Simulation summary

formula; system; functional; remark; result
amorphous InZnO_x (In/Zn = 5/1); "O atom (bonded to 3 In and 1 Zn; 3.85 Å from the defect) at an O vacancy (charge +2; the missing O was bonded to 2 In and 1 Zn; nearest metals Zn at 2.3 Å, In at 2.3 Å, In at 2.5 Å, Zn at 3.0 Å and Zn at 3.1 Å)"; HSE06 on r2SCAN geometries; "such values missed their lab check; a learned potential made the glass"; C_Q(¹⁷O) 2.28 MHz
amorphous In-Ga-Zn-O (In:Ga:Zn = 2:1:1); O atom (bonded to 3 In and 1 Ga at 2.05 to 2.23 Å), defect-free, quenched sample 8; r2SCAN; "such values missed their lab check; a learned potential made the glass"; "C_Q(¹⁷O) 3.06 MHz; η_Q 0.46"
amorphous In-Ga-Zn-O (In:Ga:Zn = 2:3:1); "O atom (bonded to 1 Ga and 2 Zn; 2.52 Å from the defect) at interstitial H (charge -1; as a hydroxyl; nearest metals Zn at 2.3 Å, Zn at 2.4 Å, Ga at 2.5 Å, Ga at 2.6 Å and Zn at 2.7 Å)"; HSE06 on r2SCAN geometries; "such values missed their lab check; a learned potential made the glass; metals trap two of the electrons, and in HSE06 such forms are almost never as stable as charge +1"; C_Q(¹⁷O) 5.60 MHz
amorphous In-Ga-Zn oxide (In:Ga:Zn = 1:1:4); O atom (bonded to 1 In, 1 Ga and 2 Zn at 1.88 to 2.24 Å), defect-free, quenched sample 5; r2SCAN; "such values missed their lab check; a learned potential made the glass"; "C_Q(¹⁷O) 2.89 MHz; η_Q 0.35"
amorphous Ga2O3; "O atom (bonded to 3 Ga; 2.48 Å from the defect) at an O vacancy holding one H (charge -1; as H on metal; the missing O was bonded to 3 Ga; nearest metals Ga at 2.0 Å, Ga at 2.0 Å, Ga at 2.6 Å, Ga at 2.7 Å and Ga at 3.0 Å)"; r2SCAN; "such values missed their lab check; a learned potential made the glass; metals trap two of the electrons"; "C_Q(¹⁷O) 4.68 MHz; η_Q 0.65"
amorphous In-Zn oxide (In:Zn = 1:3); "O atom (bonded to 4 Zn; 3.92 Å from the defect) at interstitial H (charge -1; as a hydroxyl; nearest metals Zn at 2.4 Å, Zn at 2.7 Å, Zn at 2.7 Å, In at 2.8 Å and In at 2.9 Å)"; HSE06 on r2SCAN geometries; "such values missed their lab check; a learned potential made the glass; it may ionize in a larger cell; metals trap two of the electrons, and in HSE06 such forms are almost never as stable as charge +1; includes a lasting rearrangement of the glass"; C_Q(¹⁷O) 1.68 MHz
amorphous In-Ga-Zn-O (In:Ga:Zn = 10:1:1); "O atom (bonded to 3 In; 3.60 Å from the defect) at an O vacancy (charge +2; the missing O was bonded to 2 In and 1 Ga; nearest metals Ga at 2.1 Å, In at 2.4 Å, In at 2.4 Å, Zn at 2.9 Å and In at 3.5 Å)"; HSE06 on r2SCAN geometries; "such values missed their lab check; a learned potential made the glass"; C_Q(¹⁷O) 2.79 MHz
amorphous In-Ga-Zn-O (In:Ga:Zn = 1:2:1); "O atom (bonded to 3 Ga and 1 Zn; to 2 Ga and 1 Zn without the defect; 2.38 Å from the defect) at interstitial H (charge -1; as H on metal; nearest metals Ga at 1.6 Å, Zn at 2.1 Å, In at 2.8 Å, Zn at 3.0 Å and Zn at 3.2 Å)"; LAK on r2SCAN geometries; "such values missed their lab check; a learned potential made the glass; usually not the lowest form at this charge"; C_Q(¹⁷O) 2.14 MHz